Simulation summary

AlSnSe2 [I4/mcm] / AM05 / formation energy from the elements: -0.56 eV/atom
LaRu2B2 [Fddd] / r²SCAN / formation energy from the elements: -0.60 eV/atom